Computed values

rev-vdW-DF2 run on NCHO/Cu(111) finished: shortest N-Cu distance (adsorbate N, surface Cu) = 1.95 angstrom, shortest O-Cu distance (adsorbate O, surface Cu) = 2.09 angstrom, nitrogen–carbon bond length in the adsorbate = 1.34 angstrom, carbon–hydrogen bond length in the adsorbate = 1.11 angstrom, carbon–oxygen bond length in the adsorbate = 1.27 angstrom
r²SCAN+rVV10 run on pyridine adsorbed on bare Cu2O(111), adsorbed as the whole molecule, 0.81 per square nanometre finished: shortest adsorbate–surface N–Cu distance = 1.88 angstrom, largest adsorption-induced change in C-N bond length = 0.014 angstrom